crystal  space group  system  method  remark  result
ScSi  Cmcm  off-center Cl on Sc's site  PBEsol  not checked against measurements  E_f − E_f,min for Cl sites, Sc-rich limit bounded by zero native defect formation energy 6.14 eV; E_f − E_f,min for Cl sites, Si-rich limit bounded by zero native defect formation energy 0.00 eV; formation energy relative to the most stable Cl site, at the midpoint of the chemical potential range 2.73 eV
Al2Ca  Fd-3m  Cl(Ca) defect  RPBE  not checked against measurements  E_f − E_f,min for Cl sites, Al-rich limit bounded by zero native defect formation energy 0.00 eV; E_f − E_f,min for Cl sites, Ca-rich limit bounded by zero native defect formation energy 2.26 eV; formation energy relative to the most stable Cl site, at the midpoint of the chemical potential range 0.79 eV
PdSi  Pnma  off-center Cl on Pd's site  r2SCAN  not checked against measurements  E_f − E_f,min for Cl sites, Pd-rich limit bounded by zero native defect formation energy 2.83 eV; E_f − E_f,min for Cl sites, Si-rich limit bounded by zero native defect formation energy 0.00 eV; formation energy relative to the most stable Cl site, at the midpoint of the chemical potential range 1.32 eV
CuAl  C2/m  off-center Cl on Cu's site, the 4i Cu position whose shortest interatomic distance is 2.38 Å, to Al, lattice parameter β = 125°  r2SCAN  not checked against measurements; a host atom left its site as it relaxed  E_f − E_f,min for Cl sites, Cu-rich limit bounded by zero native defect formation energy 0.29 eV; E_f − E_f,min for Cl sites, Al-rich limit bounded by zero native defect formation energy 0.00 eV; formation energy relative to the most stable Cl site, at the midpoint of the chemical potential range 0.00 eV
Mo5Si3  I4/mcm  off-center Cl on Mo's site, the 4b Mo site  PBEsol  not checked against measurements  E_f − E_f,min for Cl sites, Mo-rich limit bounded by zero native defect formation energy 1.15 eV; E_f − E_f,min for Cl sites, Si-rich limit bounded by zero native defect formation energy 0.00 eV; formation energy relative to the most stable Cl site, at the midpoint of the chemical potential range 0.00 eV
VSi2  P6_222  Cl(Si) defect  RPBE  not checked against measurements  E_f − E_f,min for Cl sites, V-rich limit bounded by zero native defect formation energy 0.00 eV; E_f − E_f,min for Cl sites, Si-rich limit bounded by zero native defect formation energy 0.98 eV; formation energy relative to the most stable Cl site, at the midpoint of the chemical potential range 0.00 eV
Al3Zr  Pm-3m  Cl(Zr) defect  RPBE  not checked against measurements  E_f − E_f,min for Cl sites, Al-rich limit bounded by zero native defect formation energy 0.00 eV; E_f − E_f,min for Cl sites, Zr-rich limit bounded by zero native defect formation energy 0.22 eV; formation energy relative to the most stable Cl site, at the midpoint of the chemical potential range 0.00 eV
Cu2Al3  P-3m1  off-center Cl on Al's site, the 1a Al site  r2SCAN  not checked against measurements  E_f − E_f,min for Cl sites, Cu-rich limit bounded by zero native defect formation energy 0.49 eV; E_f − E_f,min for Cl sites, Al-rich limit bounded by zero native defect formation energy 1.12 eV; formation energy relative to the most stable Cl site, at the midpoint of the chemical potential range 0.73 eV